Calculated properties

PBEsol on r2SCAN geometries gives Ru interstitial in a-Hf2Si2O5N2 (lowest-energy site per supercell, averaged over supercells) (remark: not checked against measurements; a learned potential made the glass) a transition level above valence band (+1/0) of 1.27 eV and a transition level above valence band (0/-1) of 2.25 eV.

G0W0 from r2SCAN + r2SCAN relaxation energies predicts that the Ir_Ga defect in ZB AsGa (remark: spin-orbit coupling matters here, and is left out; less sure for a partly filled d or f shell; a charge may not be stable; not converged with the cell's size; not checked against measurements) has a transition level above valence band (+2/+1) of 0.14 eV.

DD-RSH-CAM predicts that the H_i defect in monoclinic Al3N4Y [Cm, No. 8] (ordered phase of the alloy) (remark: a lower state may be missing; this method missed its lab check) has a transition level above valence band (+1/-1) of 3.57 eV and a transition level below conduction band (+1/-1) of 0.69 eV.

DD-RSH-CAM gives the Zr_Hf defect in ferroelectric orthorhombic HfO2 (remark: less sure for a partly filled d or f shell; the carriers may be the host's own; a charge may not be stable) a transition level above valence band (0/-4) of 6.30 eV and a transition level below conduction band (0/-4) of 0.80 eV.

G0W0 from r2SCAN + r2SCAN relaxation energies gives the Ir_Ge defect in zinc-blende GeSi (remark: spin-orbit coupling matters here, and is left out; less sure for a partly filled d or f shell; not converged with the cell's size; not checked against measurements) a transition level above valence band (+1/0) of 0.40 eV and a transition level above valence band (0/-1) of 0.86 eV.

HSE06 hybrid DFT gives interstitial F in tetragonal PbTiO3 [P4mm] (remark: a lower state may be missing; the host's gap is unsure; the guest may have taken a host atom's site; this method missed its lab check) a transition level above valence band (+1/-1) of 0.94 eV and a transition level below conduction band (+1/-1) of 2.20 eV.

r2SCAN meta-GGA predicts that the Nb_Ge defect in diamond-cubic Ge (net spin moment: 1 μB for charge 0, 2 μB for charge -1) (remark: one charge would lose its carrier to a band; this method missed its lab check) has a transition level above valence band (0/-1) of -0.01 eV and a transition level below conduction band (0/-1) of 0.46 eV.

G0W0 from r2SCAN + r2SCAN relaxation energies gives the Sb_La defect in hexagonal La2O3 (remark: r2SCAN misplaces the host's 4f levels; the host's gap may be too narrow; not converged with the cell's size; not checked against measurements) a transition level above valence band (+2/0) of 2.46 eV.

G0W0 from r2SCAN + r2SCAN relaxation energies gives Cr on Ge's site in α-quartz GeO2 [P3121] (remark: less sure for a partly filled d or f shell; the host's gap may be too narrow; not converged with the cell's size; not checked against measurements) a transition level above valence band (+2/+1) of 1.69 eV.

rev-vdW-DF2 gives Ti_S (inner site) in free-standing monolayer TiS3 (remark: a shallow level, mostly set by the cell's size; depends on the cell's size; the same atoms are lower as another defect; such values missed their lab check) a transition level above valence band (+1/0) of 0.15 eV, a transition level below conduction band (+1/0) of 0.15 eV and a transition level relative to the vacuum level (+1/0) of -5.43 eV.

HSE06 hybrid DFT predicts that the H_i-H_i associate in bromellite (BeO) (lowest-energy configuration for each charge state) (remark: the pair may not be bound; not checked against measurements) has a transition level above valence band (0/-2) of 6.93 eV, a pressure coefficient of the transition level's height above the valence band (0/-2) of 22 meV/GPa and a pressure coefficient of the transition level's depth below the conduction band (0/-2) of 28 meV/GPa.

DD-RSH-CAM gives the H_Se defect in α-GeSe [Pnma, No. 62] (remark: this method missed its lab check) a transition level above valence band (+1/-1) of 0.76 eV and a transition level below conduction band (+1/-1) of 0.54 eV.

DD-r2SCAN predicts that the V_In-Li_Zn associate in monoclinic GaInO4Zn [P2/m, No. 10] (cation-ordered structure, In site coordinated by 6 O, average distance 2.19 Å, total magnetic moment 2 μB for q = 0 and 1 μB for q = -1) (remark: the same atoms are lower as another defect) has a transition level above valence band (0/-1) of 1.71 eV and a transition level below conduction band (0/-1) of 2.37 eV.

HSE06 hybrid DFT gives the Pd_Si defect in diamond cubic Si [Fd-3m, No. 227] (net spin moment: 0 μB for charge +2, 1 μB for charge +1) a transition level above valence band (+2/+1) of 0.04 eV and a transition level below conduction band (+2/+1) of 1.10 eV. As measured, Si (Fd-3m) has a defect level above the valence band of 0.08 eV (for Pd, double donor, substitutional) and a defect level above the valence band of 0.14 eV (single crystal, for Pd, double donor, substitutional).

r2SCAN+rVV10 with HSE06 band edges predicts that interstitial As in h-BN [P63/mmc] (remark: a lower state may be missing; a charge may not be stable; an unsure finite-size correction; the host's gap may be too narrow) has a transition level above valence band (+3/+2) of 0.13 eV and a transition level below conduction band (+3/+2) of 5.39 eV.

HSE06 hybrid DFT predicts that the P_O defect in B1 MgO (lowest-energy configuration for each charge state) (remark: not checked against measurements) has a transition level above valence band (+1/0) of 2.17 eV, a pressure coefficient of the transition level's height above the valence band (+1/0) of 12 meV/GPa and a pressure coefficient of the transition level's depth below the conduction band (+1/0) of 53 meV/GPa.

HSE06 hybrid DFT gives the Ni_i defect in rhombohedral AlF3 (remark: a lower state may be missing; less sure for a partly filled d or f shell; the host's gap may be too narrow; this method missed its lab check) a transition level above valence band (+2/+1) of 4.91 eV, a transition level below conduction band (+2/+1) of 5.63 eV, a transition level above valence band (+1/-1) of 8.95 eV, a transition level below conduction band (+1/-1) of 1.58 eV, a transition level above valence band (-1/-2) of 9.68 eV and a transition level below conduction band (-1/-2) of 0.85 eV.

HSE06 hybrid DFT gives interstitial Mo in cubic BAs [F-43m] (remark: a lower state may be missing; less sure for a partly filled d or f shell; this method missed its lab check) a transition level above valence band (+1/0) of 0.53 eV and a transition level below conduction band (+1/0) of 1.29 eV.

HSE06 hybrid DFT predicts that Sn-substitutional S in freestanding ML 1T-SnS2 (remark: such values missed their lab check) has a transition level above valence band (+2/0) of 0.60 eV, a transition level below conduction band (+2/0) of 1.92 eV and a transition level relative to the vacuum level (+2/0) of -6.84 eV.

DD-RSH-CAM predicts that the Pd_i defect in sinoite (N2OSi2) (remark: a lower state may be missing; less sure for a partly filled d or f shell; the host's gap may be too wide; this method missed its lab check) has a transition level above valence band (+2/+1) of 0.99 eV, a transition level below conduction band (+2/+1) of 7.12 eV, a transition level above valence band (+1/0) of 3.77 eV, a transition level below conduction band (+1/0) of 4.34 eV, a transition level above valence band (0/-2) of 6.63 eV and a transition level below conduction band (0/-2) of 1.48 eV.

r2SCAN+rVV10 on r2SCAN geometries gives an extra Sn atom in organosilicate glass (SiCOH) with CH2 as a quarter of its bridges (lowest-energy site per supercell, averaged over supercells) (remark: not checked against measurements; the glass is a bond-switching model) a transition level above valence band (+2/+1) of 1.30 eV and a transition level above valence band (+1/0) of 2.04 eV.

DD-RSH-CAM predicts that Re on Zr's site in ZrO2 [Pca21] (remark: spin-orbit coupling matters here, and is left out; less sure for a partly filled d or f shell) has a transition level above valence band (+3/+1) of 2.45 eV, a transition level below conduction band (+3/+1) of 4.02 eV, a transition level above valence band (+1/0) of 3.25 eV, a transition level below conduction band (+1/0) of 3.22 eV, a transition level above valence band (0/-1) of 5.06 eV and a transition level below conduction band (0/-1) of 1.40 eV.

r2SCAN with HSE06 band edges gives Cr on Al's site in wurtzite AlN [P63mc] (remark: less sure for a partly filled d or f shell; a charge may not be stable; an unsure finite-size correction; the host's gap may be too narrow; this method missed its lab check) a transition level above valence band (+3/+2) of 0.18 eV and a transition level below conduction band (+3/+2) of 5.41 eV.

r2SCAN with HSE06 band edges gives Cu on Al's site in α-Al2O3 [R-3c] (remark: less sure for a partly filled d or f shell; the host's gap may be too narrow; this method missed its lab check) a transition level above valence band (+1/0) of 1.04 eV, a transition level below conduction band (+1/0) of 7.07 eV, a transition level above valence band (0/-1) of 3.21 eV, a transition level below conduction band (0/-1) of 4.90 eV, a transition level above valence band (-1/-2) of 5.16 eV and a transition level below conduction band (-1/-2) of 2.95 eV.

HISS gives the Pt_Si defect in β-N4Si3 (net spin moment: 1 μB for charge -1, 0 μB for charge -2) (remark: the spin is unsure; this method missed its lab check) a transition level above valence band (-1/-2) of 3.73 eV and a transition level below conduction band (-1/-2) of 2.90 eV.

r2SCAN with HSE06 band edges predicts that the Cl_i defect in rutile F2Mg (remark: a lower state may be missing; the guest may have taken a host atom's site; an unsure finite-size correction; the carriers may be the host's own; a charge may not be stable; the host's gap may be too narrow) has a transition level above valence band (+2/+1) of 1.28 eV and a transition level below conduction band (+2/+1) of 8.18 eV.

HSE06 hybrid DFT gives the Ta_i defect in monoclinic Al7InN8 [Cm, No. 8] (ordered phase of the alloy) (remark: a lower state may be missing; spin-orbit coupling matters here, and is left out; less sure for a partly filled d or f shell; a charge may not be stable; the host's gap may be too narrow; this method missed its lab check) a transition level above valence band (+2/+1) of 3.41 eV, a transition level below conduction band (+2/+1) of 1.14 eV, a transition level above valence band (+1/0) of 3.58 eV and a transition level below conduction band (+1/0) of 0.97 eV.

G0W0 from r2SCAN + r2SCAN relaxation energies gives the Ge_Sc defect in cubic O3Sc2 [Ia-3, No. 206] (Wyckoff 8a site, 6-fold coordinated by O, mean neighbour distance 2.12 Å) (remark: the host's gap may be too narrow; not converged with the cell's size; not checked against measurements) a transition level above valence band (+1/-1) of 4.57 eV.

G0W0 from r2SCAN + r2SCAN relaxation energies predicts that the Ni_i defect in cuprite Cu2O (remark: a lower state may be missing; spin-orbit coupling matters here, and is left out; less sure for a partly filled d or f shell; not converged with the cell's size; not checked against measurements) has a transition level above valence band (+1/0) of 0.57 eV.

dielectric-dependent range-separated hybrid r2SCAN gives substitutional defect Fe_Se in an unsupported 2H-WSe2 sheet one monolayer thick (remark: such values missed their lab check) a transition level above valence band (+1/0) of 0.96 eV, a transition level below conduction band (+1/0) of 1.62 eV, a transition level relative to the vacuum level (+1/0) of -4.81 eV, a transition level above valence band (0/-1) of 1.96 eV, a transition level below conduction band (0/-1) of 0.62 eV and a transition level relative to the vacuum level (0/-1) of -3.81 eV.

HSE06 hybrid DFT gives interstitial Fe in B-Ta2O5 [C2/c] (remark: a lower state may be missing; less sure for a partly filled d or f shell; the host's gap is unsure; this method missed its lab check) a transition level above valence band (+3/+2) of 2.59 eV, a transition level below conduction band (+3/+2) of 2.17 eV, a transition level above valence band (+2/+1) of 4.22 eV, a transition level below conduction band (+2/+1) of 0.54 eV, a transition level above valence band (+1/0) of 4.49 eV and a transition level below conduction band (+1/0) of 0.27 eV.

DD-PBE0 on r2SCAN geometries gives an extra Y atom in amorphous SiO2 (mean over cells' lowest sites) (remark: not checked against measurements; a learned potential made the glass; charge or spin leaves the guest in some cells) a transition level above valence band (+3/+2) of 4.87 eV and a transition level above valence band (+2/+1) of 5.01 eV.